Calculated properties

## Zr$_{3}$NbPd$_{2}$ [P4/mmm]
PET-OMat-S (machine-learned potential) results
elastic constant C44: 43.86 GPa
Poisson's ratio (Hill average): 0.388
longitudinal speed of sound in a polycrystal: 4.469 km/s
transverse speed of sound in a polycrystal: 1.910 km/s
elastic Debye temperature: 239.6 K

## Sr$_{2}$TiO$_{3}$F$_{2}$ [P4/nmm]
SevenNet-l3i5 (machine-learned potential) results
elastic constant C44: 28.38 GPa
Poisson's ratio (Hill average): 0.327
longitudinal speed of sound in a polycrystal: 5.553 km/s
transverse speed of sound in a polycrystal: 2.816 km/s
elastic Debye temperature: 385.3 K